diffusion of the interstitial O along the coincidence interface of tetragonal WSi2(110) with Ta-terminated WC-type TaN(0001), matched at 4:9 surface cells, rotated by 0.2°, TaN strained by 3.1% and 2.3%
functional: RPBE
remark: the same calculation in r2SCAN missed its lab check; an idealized interface
energy of the defect at the boundary minus that of the same defect in bulk WSi2: -3.93 eV

diffusion of the pair of substitutional Ti and a vacancy on Si sites along the (114)[1-10] symmetric tilt grain boundary in C11b WSi2
functional: GGA-PBEsol
remark: not checked against measurements
energy of the defect at the boundary minus that of the same defect in bulk WSi2: -2.83 eV